| formula | case | method | remark | total electron-impact ionization cross section at 10 eV [Å²] | total electron-impact ionization cross section at 12 eV [Å²] | total electron-impact ionization cross section at 15 eV [Å²] | total electron-impact ionization cross section at 20 eV [Å²] | total electron-impact ionization cross section at 30 eV [Å²] | total electron-impact ionization cross section at 50 eV [Å²] |
|---|---|---|---|---|---|---|---|---|---|
| gaseous InMe2(OSiH3) | name: dimethyl(siloxo)indium | binary-encounter-Bethe (BEB) theory on G0W0 levels//ωB97X-D3(BJ) | not checked against measurements | 0.0136 | 0.588 | 2.39 | 6.24 | 11.6 | 15.9 |
| gaseous FeBr | name: iron monobromide | binary-encounter-Bethe (BEB) theory on G0W0 levels//ωB97X-D3(BJ) | not checked against measurements; a ground state's spin is unsure | 0.330 | 1.10 | 2.62 | 4.63 | 6.91 | 8.36 |
| gaseous SiCl2(SMe2) | name: dichloro(dimethyl sulfide)silicon | binary-encounter-Bethe (BEB) theory on G0W0 levels//ωB97X-D3(BJ) | not checked against measurements | 0.431 | 1.39 | 4.13 | 9.09 | 15.7 | 20.4 |
| gaseous NbF2Cl | name: chlorodifluoroniobium | binary-encounter-Bethe (BEB) theory on G0W0 levels//ωB97X-D3(BJ) | not checked against measurements | 0.174 | 0.473 | 1.54 | 3.75 | 6.88 | 9.54 |